First-principles data

| compound | symmetry | case | functional | remark | result |
|---|---|---|---|---|---|
| Ru(0001) with a quarter monolayer of atomic oxygen adsorbed at hcp hollows in a (2×2) arrangement | - | Si atom (bonded to 3 H and N, and to Ru of the surface) of intact adsorbed SiH3(NiPr2), coverage 0.99 per nm² | RPBE ΔSCF on r²SCAN+rVV10 geometries | its lab check passed, but had no case like this; at best metastable, as a reacted form is lower | E$_B$(Si 2p3/2) (E$_F$ = 0, calibrated to one experimental line) 100.55 eV |
| gaseous CuFCl | - | name: chlorofluorocopper | CCSD(T)//ωB97X-D3(BJ) | - | IE_v 11.86 eV |
| Si(NH$_2$)$_2$ → Si(NH$_2$) + NH$_2$ (gas phase) | - | - | PBE0-D3(BJ)//ωB97X-D3(BJ) | not checked against measurements | D_0 4.13 eV |
| reaction Ti(CH3)2Cp2* → Ti(CH3)Cp2* + CH3* on Si-terminated C49-TiSi2(021) (axes a < c < b) | - | - | rev-vdW-DF2 | this method puts whole depositions too far uphill | Δ$_r$E for separately adsorbed species -0.61 eV |
| amorphous Al$_2$O$_3$ surface at a coverage of 7.2 OH per nm² | - | surface Al atom (bonded to 4 O; 3.0 Å below the surface's top heavy atom; one of 4 alike) | r²SCAN ΔSCF on r²SCAN+rVV10 geometries | one small patch, and a learned potential made the glass; the surface is metastable, as it has a lower form; its calibration, in a metal, may not carry over | binding energy E$_b$ of the aluminum 2p3/2 level with respect to the vacuum level on a scale anchored to one measured peak 79.31 eV |
| ScAl$_7$N$_8$ | Cm | beryllium replacing scandium, an ordered alloy | DFT-HSE06 | not checked against measurements | ZPL (e⁻ capture at q = 0) 4.12 eV; structural relaxation energy after a defect of charge 0 captures an electron 1.24 eV; mean energy of the phonons coupled to electron capture by a center of charge 0 65 meV; S (Huang–Rhys, lower bound) for e⁻ capture at q = 0 19.2; classical CC-diagram barrier to nonradiative electron trapping by a defect of charge 0 1.68 eV; luminescence band maximum for radiative capture of an electron by the defect with charge 0 2.88 eV |
| HfSiO$_4$ | I4$_1$/amd | lanthanum replacing hafnium | DD-RSH-CAM | may be too shallow; a charge may not be stable; this method missed its lab check on levels | ZPL (e⁻ capture at q = 0) 7.46 eV; structural relaxation energy after a defect of charge 0 captures an electron 1.41 eV; mean energy of the phonons coupled to electron capture by a center of charge 0 83 meV; S (Huang–Rhys, lower bound) for e⁻ capture at q = 0 16.9; classical CC-diagram barrier to nonradiative electron trapping by a defect of charge 0 6.47 eV; luminescence band maximum for radiative capture of an electron by the defect with charge 0 6.04 eV |
| ZnInGaO$_4$ | R3m | gold replacing gallium, ordered model, neutral, averaged over directions | HSE06 (partly with r²SCAN force constants) + T-matrix and Boltzmann transport | the same calculation in r2SCAN missed its lab check; the real, disordered material conducts heat much less well | phonon thermal conductivity at 300 K and a defect density of 1 × 10¹⁷ cm⁻³ 25.4 W/mK; k$_L$ (300 K, defect conc. 1e18 cm⁻³) 25.2 W/mK; κ$_{lat}$(300 K) at a defect concentration of 1×10¹⁹ cm⁻³ 23.6 W/mK; κ$_{ph}$ (T = 300 K, N$_{def}$ = 1 × 10²⁰ cm⁻³) 17.7 W/mK; lattice thermal conductivity (LTC) with 1 × 10^21 defects/cm^3 at T = 300 K 9.24 W/mK |
| Si-I | - | tin-nitrogen pair ($\mathrm{Sn_{Si}}$–$\mathrm{N_{i}}$), charge -1, Cs symmetry | RPBE at r²SCAN's lattice | - | mean N–Si distance over 3 neighbors of the defect N atom in a 64-site cell with one k-point 1.761 angstrom |
| Si-terminated MnP-type RhSi(011) with Ge substituted for one Rh atom 0.8 Å below the surface | - | axes b < a < c, Ge relaxes off the site | rev-vdW-DF2 | metastable, as the impurity lies lower away from the site | Ge height above the topmost atoms of the clean surface 0.68 angstrom; off-site relaxation distance of germanium 1.52 angstrom; distance from the germanium atom to its nearest silicon neighbor 2.62 angstrom; distance from the germanium atom to its nearest rhodium neighbor 2.63 angstrom; atoms-in-molecules (AIM) charge of germanium 0.22 e; maximum displacement of the host atoms 0.29 angstrom |
| B–H bond scission in adsorbed BH to give adatoms on chlorine-precovered Mo(110) (8.9 Cl atoms/nm²) | - | 1.12 nm² cell | harmonic transition-state theory on RPBE//rev-vdW-DF2 | the barrier may be too high, as the path starts above the reactants' lowest state; the layer rearranges into a higher form than its reference, and a lower one may exist | base-10 logarithm of the forward reaction rate constant in s⁻¹ at 200 °C 2.5; base-10 logarithm of the forward reaction rate constant in s⁻¹ at 300 °C 4.3; base-10 logarithm of the forward reaction rate constant in s⁻¹ at 400 °C 5.6 |
| magnesium-doped InP (F-43m) with a dopant concentration of 7.3×10²⁰ atoms/cm³ (3.7% of the indium replaced) | - | periodic array of neutral dopants, at the undoped r2SCAN+rVV10 lattice, no spin-orbit coupling | LAK on r²SCAN geometries | the same calculation in HSE06 missed its lab check | shift of the absorption onset to higher energy on adding as many holes to the rigid bands of the undoped host 0.347 eV; plasma effective mass of holes (undoped host, rigid bands, same carrier density) 0.555 m0; unscreened plasmon energy of the undoped host at matched hole density in the rigid-band approximation (RBA) 1.34 eV |
| Si-Si scission by F⁻(aq) (Si model cluster: SiH$_2$(OH)-SiF$_3$) | - | 3 further explicit waters, etchant at 1 mol/L, associative path | LC-ωPBE-D3(BJ)/SMD//B3LYP-D4 | this method missed its lab check | Gibbs energy of the fourth transition state relative to the separated reactants (Si-O forms and H transfer, 25 °C) 23.4 kJ/mol; ΔG(separated reactants → product complex) at 25 °C -54.2 kJ/mol |
| amorphous HfO2 between TaN(001) electrodes | - | Ta atom (bonded to 6 N at 2.18 to 2.29 Å and 2 Ta at 2.75 to 2.80 Å; 2.0 Å into the electrode from the electrode's outer plane) in a stack | LAK ΔSCF on r²SCAN geometries | atoms' shifts narrowly missed their lab check; one small model of the interface | Ta 4f core-level shift relative to the free TaF$_5$ molecule (solid BE from E$_F$, molecular BE from E$_{vac}$) -11.97 eV; Ta 4f core-level shift relative to the mean binding energy inside the electrode -0.31 eV |
| slab model of the orthorhombic Pca21 ZrO$_2$ (001) surface (free-standing, 6 cation layers) | - | polar axis c, in-plane lattice relaxed, with areas as cut, with 1 × (OH⁻ added on the positive face and H⁺ added on the negative face) per 27 Å² cell | HSE06 on r²SCAN+rVV10 geometries | this method missed its lab check; sensitive to the arrangement of H; the k-mesh can miss a band edge | ionization energy from the bulk VBM at the positive polar surface 7.45 eV; ionization energy (IE) from the bulk VBM at the face with negative polarization charge 7.40 eV |
| 4H-SiC | P6$_3$mc | chlorine-hydrogen pair ($\mathrm{Cl_{C}}$–$\mathrm{H_{i}}$), 4H polytype, charge +1, C1 symmetry, local vibrational mode: the highest of 3, mainly a stretch of Si-H | DFT-r2SCAN | - | harmonic vibrational frequency 2310 cm^-1; harmonic frequency with the defect's H replaced by D 1653 cm^-1 |
| single gas-phase pair of neutral Ar and Ga atoms | - | lowest electronic state found, positive if the Ga end is positive | scalar-relativistic r²SCAN | - | dipole moment at a separation of 1.8 Å -4.21 D; dipole moment at a separation of 2 Å -3.44 D; dipole moment at a separation of 2.2 Å -2.67 D; dipole moment at a separation of 2.4 Å -2.00 D; dipole moment at a separation of 2.6 Å -1.45 D; dipole moment at a separation of 2.8 Å -1.02 D |
| bare Ru(0001) versus amorphous SiO2 with 4.1 F per nm² | - | initial uptake of tricarbonyl(trimethylenemethane)ruthenium with no inhibitor, precursor at 10 Pa | transition-state theory on optB88-vdW//r²SCAN+rVV10 (no better than guessing on published processes) | r2SCAN+rVV10 missed its lab check on sticking probabilities; first steps on ideal surfaces, not a film's selectivity; one patch of a glass that a learned potential made; the slab has a lower form; this approach missed its lab check on selectivity; uptake on Ru(0001) may be too high; uptake on fluorinated SiO2 may be too low | log10 of the uptake rate on Ru(0001) over that on fluorinated SiO2 (150 °C) 19.2; log10 of the uptake rate on Ru(0001) over that on fluorinated SiO2 (250 °C) 16.2; log10 of the uptake rate on Ru(0001) over that on fluorinated SiO2 (350 °C) 14.2 |
| an isolated pair of neutral Co and Ta atoms | - | lowest electronic state found, relative to the separate atoms | scalar-relativistic r²SCAN | not checked against measurements; r2SCAN's free Co atom has a configuration that isn't the lowest in CCSD(T); lacks spin-orbit coupling, which matters here | interaction energy ΔE$_{int}$ at 1.6 Å 0.647 eV; interaction energy ΔE$_{int}$ at 1.8 Å -2.267 eV; interaction energy ΔE$_{int}$ at 2 Å -2.749 eV |
| Ru$_2$B$_3$ | P6$_3$/mmc | - | RPBE | not checked against measurements | total Fermi surface area, summed over both spins 20.4 Å⁻²; mean Fermi velocity v$_F$ 6.67 ×10⁵ m/s; Fermi-level DOS per atom 0.205 states/(eV atom) |
| bare β-Si3N4(0001) | - | band of the Si-N stretch of N bonded to Hf and two Si (mixed with the Hf-N stretch of N bonded to Hf and two Si; skeletal bend at Si bonded to four N; one mode per cell) at the reacting site after the step Hf(NEtMe)4 → Hf(NEtMe)3* + NEtMe*, 1.5 nm² cell | rev-vdW-DF2 | the product may have lower forms | average length of the bonds undergoing the stretching vibration 1.783 angstrom |
| indium gallium oxide (amorphous, 1 In per 2 Ga) | - | In atom (neighbours O at 2.14, 2.16, 2.20, 2.35 and 2.54 Å; nearest metal In at 3.05 Å; 2.26 Å from the defect) with the most spin in its sphere at an O vacancy (charge +1; the missing O was bonded to 4 In; nearest metals In at 2.2 Å, In at 2.3 Å, In at 2.3 Å, Ga at 3.3 Å and Ga at 3.6 Å) | LAK on r²SCAN geometries | a learned potential made the glass; it may ionize in a larger cell; this form is never the stable one in HSE06 | s contribution to the local spin moment in the PAW sphere 0.082 electrons; p component of the local spin magnetization in the PAW sphere 0.035 electrons; d-orbital spin population in the atom's PAW sphere 0.009 electrons |
| CH$_2$C(CH$_2$)N dissociation into CH$_2$CN and CH$_2$ on the Ni-terminated (100) surface of δ-Ni$_2$Si (lattice axes b < a < c) | - | - | harmonic transition-state theory on optB88-vdW//rev-vdW-DF2 | the same calculation in rev-vdW-DF2 missed its lab check on barriers | base-10 logarithm of the forward reaction rate constant in s⁻¹ at 200 °C -1.3; base-10 logarithm of the forward reaction rate constant in s⁻¹ at 300 °C 1.2; base-10 logarithm of the forward reaction rate constant in s⁻¹ at 400 °C 3.0; log10(k$_{rev}$/s⁻¹) at 300 °C, per site at unit coverages 2.9 |
| gaseous CuO | - | - | ωB97M-V//PBE0-D3(BJ) | - | ground-state multiplicity 2 |